Simulation summary

When TaRu3 (space group P-6m2) (at 300 K) is calculated with r2SCAN, the 50% thermal conductivity accumulation frequency is 112 cm^-1 and the 90% thermal conductivity accumulation frequency is 172 cm^-1.

When monoclinic YScO2(O2) (space group No. 8) (temperature: 600 K) is calculated with r2SCAN, the 50% thermal conductivity accumulation frequency is 98 cm^-1 and the 90% thermal conductivity accumulation frequency is 226 cm^-1.

When monoclinic Hf3O3N2 (space group No. 8) (temperature: 600 K) is calculated with r2SCAN, the 50% thermal conductivity accumulation frequency is 55 cm^-1 and the 90% thermal conductivity accumulation frequency is 156 cm^-1.

We ran r2SCAN on tetragonal SrMn2As2 (space group No. 139) (temperature: 600 K) and found that its 50% thermal conductivity accumulation frequency is 56 cm^-1 and its 90% thermal conductivity accumulation frequency is 186 cm^-1.

We ran r2SCAN on rhombohedral CdGa4As4S (space group No. 160) (temperature: 600 K) and found that its 50% thermal conductivity accumulation frequency is 57 cm^-1 and its 90% thermal conductivity accumulation frequency is 126 cm^-1.

We ran r2SCAN on orthorhombic Ba4GaSbO8 (space group No. 65) (temperature: 300 K) and found that its 50% thermal conductivity accumulation frequency is 53 cm^-1 and its 90% thermal conductivity accumulation frequency is 255 cm^-1.

When rhombohedral Mg2FeTaO6 (space group No. 146) (temperature: 300 K) is calculated with r²SCAN+U, the 50% thermal conductivity accumulation frequency is 61 cm^-1 and the 90% thermal conductivity accumulation frequency is 125 cm^-1.

When Y4OsBr4 (space group C2/c) (at 600 K) is calculated with r²SCAN+rVV10, the 50% thermal conductivity accumulation frequency is 33 cm^-1 and the 90% thermal conductivity accumulation frequency is 104 cm^-1.

We ran r2SCAN on rhombohedral iridium trifluoride (space group No. 167) (temperature: 600 K) and found that its 50% thermal conductivity accumulation frequency is 71 cm^-1 and its 90% thermal conductivity accumulation frequency is 134 cm^-1.

We ran r²SCAN+rVV10 on rhombohedral Mg2P2Se6 (space group No. 148) (temperature: 300 K) and found that its 50% thermal conductivity accumulation frequency is 46 cm^-1 and its 90% thermal conductivity accumulation frequency is 82 cm^-1.

When tetragonal AgInSnTe4 (space group No. 82) (temperature: 300 K) is calculated with r²SCAN+rVV10, the 50% thermal conductivity accumulation frequency is 26 cm^-1 and the 90% thermal conductivity accumulation frequency is 45 cm^-1.

When rhombohedral nickel fluorosilicate (space group No. 148) (temperature: 300 K) is calculated with r²SCAN+U, the 50% thermal conductivity accumulation frequency is 73 cm^-1 and the 90% thermal conductivity accumulation frequency is 151 cm^-1.

We ran r2SCAN on tetragonal Sr4PtTi3O12 (space group No. 83) (temperature: 300 K) and found that its 50% thermal conductivity accumulation frequency is 154 cm^-1 and its 90% thermal conductivity accumulation frequency is 346 cm^-1.

When rhombohedral CuMnIn4S8 (space group No. 160) (temperature: 600 K) is calculated with r2SCAN, the 50% thermal conductivity accumulation frequency is 36 cm^-1 and the 90% thermal conductivity accumulation frequency is 95 cm^-1.

When tetragonal Ca11(CN2)2N6 (space group No. 136) (temperature: 300 K) is calculated with r2SCAN, the 50% thermal conductivity accumulation frequency is 107 cm^-1 and the 90% thermal conductivity accumulation frequency is 258 cm^-1.

We ran r2SCAN on monoclinic chromium sesquisulfide (space group No. 11) (temperature: 600 K) and found that its 50% thermal conductivity accumulation frequency is 77 cm^-1 and its 90% thermal conductivity accumulation frequency is 159 cm^-1.

We ran r²SCAN+U on cubic Sr2CrVO6 (space group No. 225) (temperature: 600 K) and found that its 50% thermal conductivity accumulation frequency is 111 cm^-1 and its 90% thermal conductivity accumulation frequency is 329 cm^-1.

We ran r²SCAN+rVV10 on orthorhombic Ba2MgSbAs (space group No. 36) (temperature: 300 K) and found that its 50% thermal conductivity accumulation frequency is 29 cm^-1 and its 90% thermal conductivity accumulation frequency is 76 cm^-1.

We ran r²SCAN+rVV10 on monoclinic Ba2Zn2As3 (space group No. 12) (temperature: 300 K) and found that its 50% thermal conductivity accumulation frequency is 36 cm^-1 and its 90% thermal conductivity accumulation frequency is 96 cm^-1.

When trigonal Ba3MnRu2O9 (space group No. 164) (temperature: 300 K) is calculated with r²SCAN+U, the 50% thermal conductivity accumulation frequency is 65 cm^-1 and the 90% thermal conductivity accumulation frequency is 183 cm^-1.

When Sr3As2 (space group P-3m1) (at 300 K) is calculated with r²SCAN+rVV10, the 50% thermal conductivity accumulation frequency is 44 cm^-1 and the 90% thermal conductivity accumulation frequency is 120 cm^-1.

We ran r²SCAN+U on rhombohedral NiGeO3 (space group No. 148) (temperature: 300 K) and found that its 50% thermal conductivity accumulation frequency is 87 cm^-1 and its 90% thermal conductivity accumulation frequency is 210 cm^-1.

We ran r2SCAN on monoclinic strontium pyroborate (space group No. 14) (temperature: 300 K) and found that its 50% thermal conductivity accumulation frequency is 45 cm^-1 and its 90% thermal conductivity accumulation frequency is 114 cm^-1.

We ran r²SCAN+rVV10 on rocksalt barium selenide (space group No. 225) (temperature: 600 K) and found that its 50% thermal conductivity accumulation frequency is 59 cm^-1 and its 90% thermal conductivity accumulation frequency is 95 cm^-1.